Calculated properties

crystal  symmetry  system  method  remark  result
Ti3CoPt2Si3  P3m1, trigonal  (0001) plane strained biaxially by -1%  r2SCAN  -  length of lattice vector a 3.957 Å; unit-cell parameter c 10.71 Å; ρ 7.741 g/cm^3; average nearest-neighbor distance 2.456 Å; minimum first-shell coordination distance d_min of Co 2.426 Å; maximum distance from Co to its first-shell neighbors 2.761 Å
HgCdSeTe  Pmn2_1, orthorhombic  -  HSE06  -  calculated lowest direct band-gap energy E_dir 0.436 eV
CdAt2  R-3m, rhombohedral  -  r2SCAN+rVV10  -  ΔEf -0.78 eV/atom
ScHfTaO6  P-31c  -  TPSS  -  mh* (harmonic average over directions) 1.129 m_0
Sr2ZrSnO6  P4/mmm, tetragonal  -  MS1  -  median optical transition energy E_med 9.109 eV
SrSnO3  Imma, orthorhombic  +2% biaxial (100) strain at constant perpendicular cell length  HSE06  -  threshold energy for strong absorption (10 per micrometer) 4.462 eV; reflectance at 589 nm 9.985 %; real refractive index (589 nm) 1.924; imaginary part of the refractive index at 589 nm 0.000; real refractive index (193 nm) 2.101; imaginary part of the refractive index at 193 nm 0.272
Mg2Hg2ZnSe5  R3m, rhombohedral  -  r2SCAN  -  ΔEf -0.83 eV/atom
Pb5S2Se2Te  C2/m, monoclinic  under uniaxial strain of -1.5% in the [010] direction  PET-OMAD-S (machine-learned potential)  -  E(ε) − E(0) 2.583 meV/atom; σ_uniaxial (tensile > 0) -2.001 GPa
Mg3Al2O6  R3m, rhombohedral  -  LAK  -  calculated band gap 4.70 eV
Hf3SSe2Te3  P3m1, trigonal  (0001) plane strained biaxially by +1.6%  OFR2  -  DOS near EF (about ±0.2 eV) 0.173 states/eV per atom
InGaAsSb  Pmmn, orthorhombic  -  N12  -  ΔEf 0.00 eV/atom
Nb7Sn  I4/mmm, tetragonal  -  MACE-MPA-0 (machine-learned potential)  without LO-TO splitting  highest optical phonon frequency at Γ 201 cm-1
Cr3Ge  Fm-3m, cubic  (111) plane strained biaxially by +1%  PBEsol  -  DOS near EF (about ±0.2 eV) 0.876 states/eV per atom; mean carrier speed at the Fermi energy 2.182 10⁵ m/s; spin polarization near the Fermi level -48.12 %; maximum local spin moment 1.432 μB; MCA energy (positive for easy-axis anisotropy) 0.001 meV/atom; Ku 0.017 MJ/m³
Zr2AuGa3  R-3m, rhombohedral  (11-20) plane strained biaxially by +1.2%  PBEsol  -  mean atomic volume 17.4 Å³ per atom
Mn2Fe5Pd  Imm2  -  MACE-MPA-0 (machine-learned potential)  not the ground state  Voigt–Reuss–Hill shear modulus 60.99 GPa; Young's modulus (Voigt–Reuss–Hill average) 157.8 GPa; Poisson's ratio (Hill) 0.294; polycrystalline longitudinal sound velocity 4.881 km/s; transverse elastic wave velocity in the polycrystal 2.639 km/s; Debye temperature from elastic constants 385.7 K
SnGeSi4C4  Cm  at 3 GPa  PBEsol  -  DOS near EF (about ±0.2 eV) 0.088 states/eV per atom